Calculated properties

Task: estimate the r2SCAN meta-GGA result for Ce-substituted beta-Ga<sub>2</sub>O<sub>3</sub> (C2/m, Ga-site fraction 1.67%, dopant concentration 6.3×10²⁰ cm⁻³) (neutral impurity under periodic boundary conditions, site surrounded by 6 O, cell held at the undoped r2SCAN lattice, without spin-orbit coupling) (remark: not checked against measurements; dopant states pin the Fermi level, so the carrier count is an estimate).
Answer: mean energy of the lowest majority-spin Ce f level in the conduction band (above the valence band edge) 3.42 eV, bottom of the lowest majority-spin Ce f level in the conduction band (above the valence band edge) 3.42 eV, top of the lowest majority-spin Ce f level in the conduction band (above the valence band edge) 3.43 eV, filling of the lowest majority-spin Ce f level in the conduction band 77 % and share on Ce of the lowest majority-spin Ce f level in the conduction band 98 %